According to r2SCAN, trigonal Li3Ir2Si6 (space group #156) has a density of Si p states at the Fermi level of 0.202 per eV per atom of any kind.